Formula	Symmetry	Case	Theory	Remark	Highest optical phonon frequency at Γ [cm^-1]
RuS2 (ruthenium disulphide)	Pnnm, orthorhombic	-	PET-OMat-S (machine-learned potential)	without LO-TO splitting	467
ordered Sn0.25Si0.25Ge0.5	Pmm2, orthorhombic	at 2 GPa	PET-MAD-S 1.6 (machine-learned potential)	without LO-TO splitting	374